First-principles data

P21/c ZrO2 with 12.5% of the cations replaced by In and 12.5% by Ta, relaxed lattice parameters and positions (zero stress), one Zr24In4Ta4O64 SQS, no configurational averaging
functional: r2SCAN+rVV10
remark: not checked against measurements
ΔE relative to the polar Pca2_1 phase: -23.6 meV per formula unit

antipolar orthorhombic (Pbca) Hf0.5Zr0.5O2 with Sn on 18.8% of the cation sites, stress-free, one quasi-random Hf13Zr13Sn6O64 cell
functional: DFT-r2SCAN
remark: not checked against measurements
ΔE relative to the polar Pca2_1 phase: -1.7 meV per formula unit

P21/c ZrO2 with 6.25% of the cations replaced by La and 6.25% by Ta, relaxed lattice parameters and positions (zero stress), one Zr28La2Ta2O64 SQS, no configurational averaging
functional: HSE06 on r2SCAN+rVV10 geometries
remark: not checked against measurements
ΔE relative to the polar Pca2_1 phase: -41.9 meV per formula unit

antipolar orthorhombic (Pbca) ZrO2 with Si on 12.5% of the cation sites, with the dopants filling adjacent cation planes in turn, normal to the polar phase's a axis, unstrained Zr28Si4O64 supercell
functional: r2SCAN+rVV10
remark: not checked against measurements
ΔE relative to the polar Pca2_1 phase: 46.9 meV per formula unit